Q: What does HSE06 give for Cr substituting for Fe (site 1 of 3) in Fe6Pt3PdNi2 (P4/mmm) (16.7% Cr)?
A: The density of states within about 0.4 eV of the Fermi level is 0.462 states/eV per atom, the spin polarisation near the Fermi level is -39.16 %, the net spin moment of the cell is 21.57 μB and the largest spin moment on one atom is 3.415 μB.

Q: What does TM give for a neutral hydrogen interstitial (H(i)) in BiSnInAu3 (R3) (24-atom cell)?
A: The density of states within about 0.4 eV of the Fermi level is 0.403 states/eV per atom.

Q: What does LDA give for an iridium-for-cobalt substitution (Ir(Co)) in full-Heusler AlCo2Mn (1 in 16)?
A: The density of states within about 0.4 eV of the Fermi level is 0.724 states/eV per atom, the spin polarisation near the Fermi level is 70.57 %, the net spin moment of the cell is 32.04 μB and the largest spin moment on one atom is 2.561 μB.

When V2O3 (R-3c) is measured, the ordered moment is 1.2 μB (for V).
Task: estimate the r2SCAN+SOC result for rhombohedral V2O3.
Answer: density of states within about 0.4 eV of the Fermi level 0.485 states/eV per atom, largest spin moment on one atom 1.903 μB and largest orbital moment on one atom, in size 0.030 μB

Q: What does PBEsol give for PtBaSi3 (I4mm)?
A: The density of states within about 0.4 eV of the Fermi level is 0.319 states/eV per atom.

Q: What does HSE06 give for a nitrogen-for-sulfur substitution (N(S)) in a sheet of TaS2 (7.14% N) (remark: doubtful: the average over energy may be far from the value at the Fermi level itself, and can even change the other way)?
A: The density of states within about 0.4 eV of the Fermi level is 0.082 states/eV per atom.

Task: estimate the r2SCAN+rVV10 result for Ni4PdFe3 (Pmma).
Answer: density of states within about 0.4 eV of the Fermi level 0.647 states/eV per atom, spin polarisation near the Fermi level -57.32 % and largest spin moment on one atom 3.146 μB

Task: estimate the SCAN+rVV10 result for an antimony-for-niobium substitution (Sb(Nb)) (8-fold site) in Nb5Si3 (P63/mcm) (1 in 20).
Answer: density of states within about 0.4 eV of the Fermi level 0.659 states/eV per atom